DFT results

According to r2SCAN+rVV10//rev-vdW-DF2, the reaction MoH2Cp2* → MoHCp2* + H* on Mo(110) precovered with 1.1 (Cp) per nm² (surface cell area 1.75 nm²) (remark: the same calculation in rev-vdW-DF2 missed its lab check on clean surfaces' barriers; an adsorbate's ring lies on the surface, and has nearly left its metal; it may split as it lands) has a reaction barrier measured from the adsorbed reactant of 0.15 eV.
At the optB88-vdW//rev-vdW-DF2 level, the reaction Rh(EtCp)(cod)* → Rh(cod)* + (EtCp)* on Rh(111) precovered with 5.7 CO per nm² (1.57 nm² cell, cod: 1,5-cyclooctadiene) (remark: the same calculation in rev-vdW-DF2 missed its lab check on clean surfaces' barriers; the saddle is mainly another motion than the bond's breaking) shows a reaction barrier measured from the adsorbed reactant of 0.31 eV.
According to optB88-vdW//rev-vdW-DF2, the reaction Al(CH3CH(CH2)CH3)(Cp)* → Al(CH3CH(CH2)CH3)* + (Cp)* on Al/Cu-terminated θ-CuAl2(101) (remark: the same calculation in rev-vdW-DF2 missed its lab check) has a reaction barrier measured from the adsorbed reactant of 0.28 eV.
At the r2SCAN+rVV10//rev-vdW-DF2 level, CH₃C(CH)CH₃* → CH₃C(C)CH₃* + H* on D0₂₃-ZrAl₃(110), Al-terminated (remark: the same calculation in rev-vdW-DF2 missed its lab check) shows a reaction barrier measured from the adsorbed reactant of 0.97 eV.